Simulation summary

| compound | symmetry | system | method | result |
|---|---|---|---|---|
| K2PtC2 | P-3m1 | (11-20) surface, 7.8 Å film | HSE06@PBE | calculated band gap 1.16 eV |
| Cd2SSe | R3m | neutral Se vacancy, 28-atom cell, from the pure elements | GGA-PBE | E$_{form}$ 2.41 eV |